First-principles data

Within r2SCAN+SOC, electron transport in BaSrCaWO6 (No. 2) is found to have a S (900 K, doping 1e+18 cm⁻³) of -756 μV K⁻¹, a S (900 K, doping 1e+19 cm⁻³) of -558 μV K⁻¹, a S (900 K, doping 1e+20 cm⁻³) of -361 μV K⁻¹ and a S (900 K, doping 1e+21 cm⁻³) of -173 μV K⁻¹.